{"compound": "CGe2Si2Sn", "space_group": "Imm2", "system": "(100) surface plane, 5.4 Å film", "method": "DFT (PBE)", "density of states within about 0.2 eV of the Fermi level [states/eV per atom]": 0.315}
{"compound": "TiCrSb2", "space_group": "P-3m1", "system": "(11-20) surface, 4.0 Å film", "method": "DFT (PBEsol)", "density of states within about 0.2 eV of the Fermi level [states/eV per atom]": 1.158, "spin polarisation near the Fermi level [%]": 46.32, "largest spin moment on one atom [μB]": 2.812}
{"compound": "ordered W0.5Mo0.5", "space_group": "Pmmm", "system": "(001) surface plane, 6.7 Å film", "method": "PW91", "density of states within about 0.2 eV of the Fermi level [states/eV per atom]": 0.875}
{"compound": "Co2MoSi2Ti", "space_group": "Pmn2_1", "system": "(100) surface plane, 5.4 Å film", "method": "revPBE", "density of states within about 0.2 eV of the Fermi level [states/eV per atom]": 1.150}
{"compound": "GaHg", "space_group": "P2_13", "system": "(001) surface plane, 11.4 Å film", "method": "DFT (PBEsol)", "density of states within about 0.2 eV of the Fermi level [states/eV per atom]": 0.311}
{"compound": "delta′-NNb", "space_group": "P6_3/mmc", "method": "optB86b-vdW", "density of states within about 0.2 eV of the Fermi level [states/eV per atom]": 0.198, "mean Fermi velocity [10⁵ m/s]": 4.704}
{"compound": "L12 Fe3Pt", "space_group": "Pm-3m", "system": "(111) surface, 6.4 Å film", "method": "DFT (PBE)", "density of states within about 0.2 eV of the Fermi level [states/eV per atom]": 1.217, "spin polarisation near the Fermi level [%]": -71.57, "largest spin moment on one atom [μB]": 2.923}
{"compound": "GeSb2Te4", "space_group": "R-3m", "system": "(10-11) surface plane, 7.6 Å film", "method": "DFT (PBEsol)", "density of states within about 0.2 eV of the Fermi level [states/eV per atom]": 0.495}
{"compound": "InNiSbZn", "space_group": "P3m1", "method": "DFT (PBE)", "density of states within about 0.2 eV of the Fermi level [states/eV per atom]": 0.392, "mean Fermi velocity [10⁵ m/s]": 7.707}
{"compound": "Al4AuCu", "space_group": "I422", "system": "(100) surface plane, 12.3 Å film", "method": "DFT (PBEsol)", "density of states within about 0.2 eV of the Fermi level [states/eV per atom]": 0.373}
{"compound": "GePdPtSi", "space_group": "P2_1/m", "system": "(010) surface plane, 7.2 Å film", "method": "DFT (PBE)", "density of states within about 0.2 eV of the Fermi level [states/eV per atom]": 0.432}
{"compound": "CSi3", "space_group": "P3m1", "system": "(11-20) surface plane, 11.8 Å film", "method": "DFT (PBEsol)", "density of states within about 0.2 eV of the Fermi level [states/eV per atom]": 0.186}
{"compound": "AuCuSn", "space_group": "I4/mmm", "system": "(001) surface plane, 12.8 Å film", "method": "revPBE", "remark": "doubtful: the k-mesh, or the interpolation on it, may be too coarse", "density of states within about 0.2 eV of the Fermi level [states/eV per atom]": 0.406}
{"compound": "GeO2", "system": "(001)-oriented film, about 9 Å thick, with Se for the outermost O", "method": "optB88-vdW", "density of states within about 0.2 eV of the Fermi level [states/eV per atom]": 0.361}
{"compound": "Al2EuSi2", "space_group": "P-3m1", "system": "(11-20) surface plane, 8.4 Å film", "method": "DFT (PBE)", "remark": "doubtful", "density of states within about 0.2 eV of the Fermi level [states/eV per atom]": 0.493, "spin polarisation near the Fermi level [%]": 82.83}
{"compound": "AuCu2Sn", "space_group": "Cmcm", "system": "(001) surface plane, 8.8 Å film", "method": "DFT (PBE)", "remark": "doubtful", "density of states within about 0.2 eV of the Fermi level [states/eV per atom]": 0.317}